Simulation summary

Calculations on the metal atom (of those within 4 Å) whose 1s level changes most at interstitial H (charge +1) in a-InGaZnO4 (low density, 4.75 g/cc) with HSE06 on r2SCAN geometries (remark: such values missed their lab check; a learned potential made the glass; some sites aren't minima in HSE06; some sites include a lasting rearrangement of the glass) yield a magnitude of the ⁶⁷Zn quadrupole coupling constant C_Q, averaged over 12 sites where the metal is Zn of 36.9 MHz, a 12-site minimum of the magnitude of C_Q = eQV_zz/h for Zn-67 where the atom in question is Zn of 9.7 MHz, a largest absolute ⁶⁷Zn NQCC (C_Q) of 12 sites with Zn in that position of 56.6 MHz, a 1σ spread in the magnitude of C_Q(⁶⁷Zn) across 12 Zn sites of 16.9 MHz and an average of abs(C_Q) for zinc-67 over the 5 sites where it is bound to 3 O of 51.0 MHz. Calculations on a surface O atom (bonded to 2 H and Ga; donating an H bond to Cl; 0.2 Å below the adsorbate-free surface's top heavy atom) beside reacted HCl (split into Cl (on Ga) and H (on O)) on hydroxylated (010) surface of β-Ga2O3 with OH densities of 5.8 nm⁻² (terminal) and 5.8 nm⁻² (bridging) (surface coverage 0.73 nm⁻²) with r2SCAN on r2SCAN+rVV10 geometries (remark: other products may be lower) yield a ground-state q_Bader(O) of -1.31 e and a q_Bader(O) with the core hole (hole charge included) of -1.07 e. With DD-RSH-CAM, we obtain for Li-site Fe in ferroelectric LiTaO3 in R3c (remark: less sure for a partly filled d or f shell; a charge may not be stable; this method missed its lab check) an ε(4+/3+) − E_v of 1.12 eV, an E_c − ε(4+/3+) of 5.42 eV, an ε(3+/2+) − E_v of 1.18 eV, an E_c − ε(3+/2+) of 5.37 eV, an ε(+/0) − E_v of 6.08 eV and a donor ionization energy (+/0) of 0.46 eV. Calculations on an added O atom (bonded to 5 Ti at 2.09 to 2.23 Å; 2.4 Å into the electrode from the electrode's outer plane) at interstitial O (2.4 Å into the electrode from the electrode's outer plane) in a stack of (010)-oriented monoclinic HfO2 between two (001)-oriented TiN electrodes with O added at an areal density of 7.5 nm⁻² with LAK ΔSCF on r2SCAN geometries (remark: atoms' shifts narrowly missed their lab check; one small model of the interface; includes a wider rearrangement of the stack; the shift's zero is unsure by a few tenths of an eV; includes this model's interface dipole) yield a ΔE_B(O 1s) with respect to the mean E_B 3 to 5.5 Å from the metal in monoclinic HfO2(010) without the defect of 0.24 eV. Calculations on the reaction Si2H6* → SiH3SiH2* + H* on Si-terminated IrSi(011) (axes b < a < c) precovered with 4.4 PF3 per nm² (periodic surface cell of 1.57 square nanometres) with RPBE//rev-vdW-DF2 (remark: not checked against measurements; the surface itself rearranges; a bond is so stretched that an adsorbate may be little more than its pieces) yield a ΔE of reaction with adsorbates at infinite separation of 0.85 eV. Calculations on F diffusion along the coincidence interface of Rh(111) with bcc Ta(110) (coincidence lattice with 6:5 surface cells, θ = 19.5°, ε(Ta) = -0.4%, -2.4%) with DFT-r2SCAN (remark: this method missed its lab check; an idealized interface; metastable, as the host can rebuild around the defect) yield an energy difference between the substitutional F–vacancy pair on Rh sites and the most stable state of F there of 0.58 eV. Calculations on the Si–C complex (Si(Al)–C(Al)) in alpha-Al2O3 (most stable configuration of each charge state) with DFT-HSE06 (remark: not checked against measurements) yield a minimum principal component of the elastic dipole tensor for q = 0 (positive = expansive) of -8.3 eV, an intermediate principal elastic dipole component, charge 0 (sign convention: positive = expansive) of -8.3 eV and a largest eigenvalue of the defect force-dipole tensor at charge 0 (positive when the defect expands the lattice) of 0.8 eV. Calculations on the etch step (*O)3SiF + HF(g) → (*O)2SiF2 + *OH (HF breaking the Si-O back bond, with a neighbouring group of the surface as the proton's relay) on low quartz SiO2(10-10) with 7.6 vicinal silanols per square nanometre (lateral cell size: 1.31 nm²) with r2SCAN+rVV10 yield a highest occupied level of the slab relative to the vacuum level before reaction of -8.35 eV, a slab LUMO energy vs. vacuum before the reaction step of -2.05 eV and a Δμ_z per cell (TS − initial surface, z pointing out of the surface) of -0.14 e Å. With DFT-HSE06, we obtain for Au on Si's site near the interface of pseudomorphic Si0.75Ge0.25 on Si(001) (2.0 Å into the Si from interface 1, at a site bonded to 4 Si) (remark: one site in one model; this method missed its lab check) an a_iso (197Au, atom with the most spin, q = +2) of -38.5 MHz. With DD-PBE0 on HSE06 geometries, we obtain for Al-site Ti in w-AlN (charge 0, spin 1/2, about Cs symmetry, nucleus: N with 3 Al at 1.87 to 1.90 Å and 1 Ti at 1.96 Å, 1.96 Å from the atom with the most spin) an isotropic ¹⁴N hfcc of -2.84 MHz, an axial part b of the ¹⁴N hyperfine interaction (A∥ = a_iso + 2b) of -0.35 MHz, a quadrupolar coupling constant C_Q for nitrogen-14 of -0.85 MHz and a Voronoi spin population of the atom of 0.002 electrons. With r2SCAN+rVV10, we obtain for the reaction As-As + H2 → As-H + H-As of one molecule with one As-As bond in a-As2Se3 (for the bond with the lowest-lying transition state identified) (remark: barely checked against measurements; a learned potential made the glass; probably about 0.2 eV too low, to judge by coupled cluster on molecules) an energy barrier relative to the most stable pre-reaction complex at the bond of 1.62 eV. Calculations on a C atom (bonded to 3 H and C; one of 3 alike) of intact adsorbed GaEt3 on bare W(110) (coverage 0.88 per nm²) with r2SCAN+rVV10 (remark: at best metastable, as a reacted form is lower) yield a minimum C–H bond length of 1.09 angstrom, a longest C–H bond length of 1.10 angstrom, a d_C-C of 1.52 angstrom and a z coordinate relative to the highest non-hydrogen atom of the slab without adsorbate of 3.4 angstrom.